Formula & Space group & Functional & Result \\
\hline
Na2CuSbS3 & P21/c & r²SCAN & nearest-neighbour bond length d(Cu–S) 2.26 Å; nearest-neighbour bond length d(Sb–S) 2.40 Å; nearest-neighbour bond length d(Na–S) 2.81 Å \\
Fe2Co5Ge & Pbam & r²SCAN & nearest-neighbour bond length d(Fe–Co) 2.39 Å; nearest-neighbour bond length d(Co–Ge) 2.42 Å; first-neighbor distance r(Co–Co) 2.43 Å \\
BaPd2Al5 & Immm & r²SCAN & nearest-neighbour bond length d(Pd–Al) 2.38 Å; nearest-neighbour bond length d(Ba–Pd) 3.47 Å \\
C14H12N2O4 & P-1 & r²SCAN+rVV10 & nearest-neighbour bond length d(H–O) 1.07 Å; nearest-neighbour bond length d(C–H) 1.08 Å; nearest-neighbour bond length d(C–O) 1.23 Å; first-neighbor distance r(C–C) 1.33 Å; nearest-neighbour bond length d(C–N) 1.34 Å \\